Simulation summary

Compound  Case  Functional  Remark  Result
F-terminated Si(110) (one F per surface Si atom)  etch step (*Si)SiF3 + H2O(g) → *SiH + SiF3(OH)(g) (H2O breaking the last Si-Si back bond; once the site has reacted with 2 F2), 1.25 nm² supercell  transition-state theory on HSE06-D3(BJ)//r²SCAN+rVV10 with a ωB97M-V cluster correction  r2SCAN+rVV10 missed its lab check on barriers  log10 reaction rate (s⁻¹ per free site, from gas, 1 Torr, 25 °C) -11.5; log10 reaction rate (s⁻¹ per free site, from gas, 1 Torr, 250 °C) -6.1; log10 reaction rate (s⁻¹ per free site, from gas, 1 Torr, 600 °C) -3.2; log₁₀[k(25 °C)/s⁻¹] for reaction from the adsorbed complex -6.0; log₁₀[k(250 °C)/s⁻¹] for reaction from the adsorbed complex 0.5
SiO2(101) (α-cristobalite, 4.9 single silanols/nm²)  reaction O-AlMe(OH)* + H2O → O-Al(OH)2* + CH4 (co-reactant's ligand exchange; following O-H* + AlMe3 → O-AlMe2* + CH4 and then O-AlMe2* + H2O → O-AlMe(OH)* + CH4; the grafted Al is bonded to one O and one OH of the surface), 1.63 nm² surface cell  transition-state theory on HSE06-D3(BJ)//r²SCAN+rVV10  r2SCAN+rVV10 missed its lab check on barriers  log10 reaction rate (s⁻¹ per free site, from the gas, 1 Torr, 200 °C) -1.4; log10 reaction rate (s⁻¹ per free site, from the gas, 1 Torr, 300 °C) -0.9; log10 reaction rate (s⁻¹ per free site, from the gas, 1 Torr, 400 °C) -0.5; log10(kf/s⁻¹) at 100 °C starting from the adsorbed pre-reaction complex -4.3; log10(kf/s⁻¹) at 200 °C starting from the adsorbed pre-reaction complex -0.8; log10(kf/s⁻¹) at 300 °C starting from the adsorbed pre-reaction complex 1.6